Computed values

interstitial H at the coincidence interface of C54 TiSi2(001) with N-terminated TiN(111), most stable interstitial site, one solute atom per 1.38 nm², matched at 7:19 surface cells, rotated by 4.2°, TiN strained by -3.1% and -3.6%, with a the shortest axis and c the longest by r²SCAN (remark: not checked against measurements; an idealized interface, with no sites tried inside the TiN) -> E_seg relative to a bulk TiSi2 interstitial site (negative = bound) -0.42 eV